RPBE//rev-vdW-DF2 predicts that the reaction ScCp2Cl* + H* → ScCpCl* + CpH* on Sc/Si-terminated ScSi(010) (axes c < a < b) (remark: this method puts whole depositions too far uphill; the program warned about an electronic state) has a reaction energy with each species adsorbed separately of 0.91 eV.
rev-vdW-DF2 predicts that the dissociation of adsorbed HF into adsorbed F and H on Mo(110) with 10.7 preadsorbed O atoms per nm² (1.12 nm² surface supercell) (remark: not checked against measurements; the layer rearranges into a lower form than its reference; the layer has a lower arrangement that the search missed) has a reaction energy with each species adsorbed separately of -1.18 eV.
rev-vdW-DF2//r2SCAN+rVV10 predicts that the reaction O-[C3H9Si]* + Hf(OtBu)4 → O-Hf(OtBu)3* + [C3H9Si]OtBu (Hf(OtBu)4 = tetrakis(tert-butoxo)hafnium) at a full inhibitor layer of (dimethylamino)trimethylsilane (bound by SiMe3(NMe2) + H* → SiC3H9* + C2H7N; 2.5 per nm²), less one molecule per cell, on a-HfO2 with a surface OH coverage of 6.7 per nm² (1.19 nm² surface unit cell) (remark: not checked against measurements; one patch of a glass that a learned potential made) has a reaction energy before product desorption, relative to the separated reactants of -0.45 eV.
optB88-vdW//r2SCAN+rVV10 predicts that the reaction Si-H* + SiHCl3 → Si-Cl* + SiH2Cl2 on H-terminated Si0.5Ge0.5(100)-(2×1) (one H per dimer atom) (1.22 nm² surface unit cell) (remark: not checked against measurements; one random arrangement of the alloy) has a reaction energy before product desorption, relative to the separated reactants of -0.40 eV, an energy of the separated products relative to the separated reactants of -0.07 eV and a desorption energy of the gaseous by-product of 0.33 eV.
optB88-vdW//r2SCAN+rVV10 gives the reaction O-H* + MoO2Cl2 → O-MoO2Cl* + HCl at a full inhibitor layer of butanoic acid (bound by nPrCOOH + OH* → C4H7O2* + H2O; 3.4 per nm²) on a-SiO2 with a surface OH coverage of 4.1 per nm² (1.45 nm² surface unit cell) (remark: not checked against measurements; one patch of a glass that a learned potential made; the separated products may be too high; the slab has a lower form) an energy of the separated products relative to the separated reactants of 0.62 eV.
RPBE//rev-vdW-DF2 predicts that the reaction CH2NH* → CHNH* + H* on Si-terminated NbSi2(10-12) (remark: not checked against measurements) has a reaction energy with each species adsorbed separately of 0.03 eV.
r2SCAN+rVV10//rev-vdW-DF2 gives the reaction Al(iPr-amd)(CH3)* → Al(iPr-amd)* + CH3* on Al/Co-terminated CoAl(110) (iPr-amd: N,N'-diisopropylacetamidinate) (remark: this method puts whole depositions too far uphill; the slab's lower magnetic state isn't used) a reaction energy with each species adsorbed separately of -0.69 eV.
optB88-vdW//r2SCAN+rVV10 gives the reaction HfCl4 → HfCl3* + Cl* at a full inhibitor layer of diethyl sulfide (bound by Et2S → C2H5S* + C2H5*; 2.5 per nm²), less one molecule per cell, on clean (0001) surface of ruthenium (1.57 nm² surface unit cell) (remark: not checked against measurements) a reaction energy before product desorption, relative to the separated reactants of -2.55 eV.